When gaseous Nb(NtBu)H (name: (tert-butylimido)hydridoniobium) is calculated with G0W0@ωB97X-D3(BJ)//ωB97X-D3(BJ) (remark: not checked against measurements), the binding energy of occupied level 1, counted from the highest, with levels of like energy grouped is 6.7 eV, the binding energy of occupied level 2, counted from the highest, with levels of like energy grouped is 6.9 eV, the binding energy of occupied level 3, counted from the highest, with levels of like energy grouped is 9.3 eV, the binding energy of occupied level 4, counted from the highest, with levels of like energy grouped is 9.3 eV, the binding energy of occupied level 5, counted from the highest, with levels of like energy grouped is 9.8 eV and the binding energy of occupied level 6, counted from the highest, with levels of like energy grouped is 10.1 eV.